the I⁻ + SnFI₂⁺ ion-pair channel of gas-phase SnFI₃ under electron impact was studied in CCSD(T)//ωB97X-D3(BJ) (remark: not checked against measurements), where its thermochemical reaction threshold ΔE(0 K) equals 7.51 eV.